Calculated properties

BaGeCO [R3m, #160]
functional: DFT (PBE)
near-Fermi-level density of states (DOS, window half-width ≈ 0.2 eV): 1.261 states/eV per atom
⟨v_F⟩: 1.495 10⁵ m/s

ordered Al₀.₇₅In₀.₂₅P [P4̄3m, #215], -1% strain applied along the [001] axis
functional: GFN1-xTB (tight binding)
remark: without LO-TO splitting
top zone-centre optical mode: 364 cm-1

Al₅B₂P₇ [Imm2, #44]
functional: mBJ
electron effective mass m*: 0.40 m_e

Mo2PtAg [Pmm2], -3.6% uniaxial strain along [010]
functional: revPBE
near-Fermi-level density of states (DOS, window half-width ≈ 0.2 eV): 0.541 states/eV per atom

Ga₃AlN₂P₂ [Cmm2, #35], (001) plane strained biaxially by +2.4%
functional: DFT (PBE)
strain energy E_s: 9.242 meV per atom
direction-averaged in-plane stress σ_ip (positive for tension): 3.806 GPa

ilmenite NaNbO₃
functional: GLLB-SC
remark: doubtful
electron effective mass m*: 2.52 m_e

NaO [Immm, #71], (010) plane strained biaxially by -1.2%
functional: r2SCAN+D3(BJ)
orientationally averaged effective hole mass (harmonic average): 2.725 m_e
strain energy E_s: 1.352 meV per atom
direction-averaged in-plane stress σ_ip (positive for tension): -1.345 GPa

Cu₂SiO₄ [I4₁/amd, #141], +2.4% biaxial (001) strain at constant perpendicular cell length
functional: DFT (PBE)
magnetization M: 0.3 Bohr magnetons per atom

MgZnGe₂O₆ [Cm, #8]
functional: r2SCAN meta-GGA
remark: doubtful
orientationally averaged effective hole mass (harmonic average): 4.463 m_e

SnZnS2 [Pm], -3% biaxial strain in the (010) plane
functional: DFT-LDA
volume: 22 A^3/atom

La4Mn3FeSi4 [I-42m]
functional: MS2
remark: doubtful: it includes the strain energy of another functional's geometry
enthalpy of formation: -0.5 eV per atom

ZrSSe [P3m1, #156], +2.4% strain applied along the [112̄0] axis
functional: GFN1-xTB (tight binding)
remark: doubtful: it relaxed to a cell whose proportions differ from the given one's by over 8%; without LO-TO splitting
top zone-centre optical mode: 243 cm-1

Ce3ZrO8 [C2/c]
functional: r2SCAN meta-GGA
remark: doubtful: it includes the strain energy of another functional's geometry
energy per atom referenced to the P4/mmm structure: -11.17 meV per atom

ScN [Fm3̄m, #225], keeping the NbN lattice
functional: r2SCAN meta-GGA
calculated smallest valence-to-conduction band gap at the same k-point: 1.221 eV
experimental value: unstrained ScN (rock-salt, Fm-3m): smallest direct gap = 2.1 eV

ordered Si₀.₅Ge₂.₅Sb₄ [Pm, #6]
functional: DFT-LDA
enthalpy of formation: 0.3 eV per atom

rocksalt HfN, under 3 GPa pressure
functional: MACE-MPA-0 (machine-learned potential)
remark: without LO-TO splitting
top zone-centre optical mode: 406 cm-1